{"formula": "LuIr", "sg": "P63/mmc", "case": "-2.4% uniaxial strain along [0001]", "xc": "DFT-PBEsol", "mean density of states in a window of roughly ±0.2 eV centred on EF [states/eV per atom]": 0.949, "mean Fermi velocity ⟨vF⟩ [10⁵ m/s]": 4.126, "σ (uniaxial, tension positive) [GPa]": -3.214}
{"formula": "CaNi₃ZnAl", "sg": "P2/m", "xc": "HISS", "mean density of states in a window of roughly ±0.2 eV centred on EF [states/eV per atom]": 0.361, "shear modulus (VRH average) [GPa]": 52.45, "VRH-averaged elastic modulus E [GPa]": 135.3, "ν_VRH": 0.290, "polycrystalline longitudinal sound velocity [km s⁻¹]": 5.546, "vt (polycrystal) [km s⁻¹]": 3.018}
{"formula": "Sr₂PtAgN", "sg": "P4/mmm", "xc": "DFT-PBEsol", "mean density of states in a window of roughly ±0.2 eV centred on EF [states/eV per atom]": 0.372, "shear modulus (VRH average) [GPa]": 36.31, "VRH-averaged elastic modulus E [GPa]": 93.07, "elastic stiffness c11 [GPa]": 109.5, "elastic stiffness c12 [GPa]": 20.31, "elastic stiffness c13 [GPa]": 42.84}
{"formula": "Hf₂Si (dihafnium silicide)", "sg": "I4/mcm", "case": "+2% strain applied along the [110] axis", "xc": "DFT-HSE06", "mean density of states in a window of roughly ±0.2 eV centred on EF [states/eV per atom]": 0.334, "elastic strain energy [meV atom⁻¹]": 5.469, "σ (uniaxial, tension positive) [GPa]": 4.644}
{"formula": "Ti₆C", "sg": "Cmmm", "case": "at the lattice parameters of Ti₆O", "xc": "MS-PBEl", "mean density of states in a window of roughly ±0.2 eV centred on EF [states/eV per atom]": 0.755}
{"formula": "W₃Cu", "sg": "Immm", "xc": "DFT-PBEsol", "mean density of states in a window of roughly ±0.2 eV centred on EF [states/eV per atom]": 0.698, "mean Fermi velocity ⟨vF⟩ [10⁵ m/s]": 3.926, "Drude plasma energy ħω_p averaged over directions [eV]": 4.994, "orientation-averaged ρλ product [10⁻¹⁶ Ω m²]": 9.923}
{"formula": "ZrTa₅", "sg": "Cmmm", "xc": "vdW-DF3-opt2", "mean density of states in a window of roughly ±0.2 eV centred on EF [states/eV per atom]": 1.519}
{"formula": "ScInSb₂Te₆", "sg": "R3m", "xc": "rSCAN", "mean density of states in a window of roughly ±0.2 eV centred on EF [states/eV per atom]": 0.172}
{"formula": "3R-tantalum diselenide", "case": "external pressure of 6 GPa", "xc": "HISS", "mean density of states in a window of roughly ±0.2 eV centred on EF [states/eV per atom]": 0.585, "mean Fermi velocity ⟨vF⟩ [10⁵ m/s]": 3.661}
{"formula": "W2CuAl", "sg": "Pmmm", "case": "on the lattice of Ti2CuAl", "xc": "BEEF-vdW", "mean density of states in a window of roughly ±0.2 eV centred on EF [states/eV per atom]": 0.665, "mean Fermi velocity ⟨vF⟩ [10⁵ m/s]": 4.171}
{"formula": "MoGeAs", "sg": "P4/nmm", "xc": "DFT-r2SCAN", "mean density of states in a window of roughly ±0.2 eV centred on EF [states/eV per atom]": 0.741, "Drude plasma energy ħω_p averaged over directions [eV]": 3.685, "ħω_p,ab [eV]": 4.008, "bare c-axis plasma frequency ωp,c [eV]": 2.932, "orientation-averaged ρλ product [10⁻¹⁶ Ω m²]": 12.85, "in-plane ρλ product [10⁻¹⁶ Ω m²]": 11.10}
{"formula": "HfPdNiGa", "sg": "F4̄3m", "xc": "DFT-HSE06", "mean density of states in a window of roughly ±0.2 eV centred on EF [states/eV per atom]": 0.476, "mean Fermi velocity ⟨vF⟩ [10⁵ m/s]": 4.827}